First-principles data

1. carborundum (SiC) (F-43m, No. 216), S on C's site at the C core of the 90° Shockley partial, Burgers vector 1/6⟨112⟩, line along ⟨110⟩, glide plane (111), core structure: glide set, with the double-period reconstruction, one defect per 12.3 Å of line: HSE06 on r²SCAN geometries (remark: the same calculation in r2SCAN missed its lab check in Si) E_b to the dislocation (q = +2, E_b > 0 attractive) 0.91 eV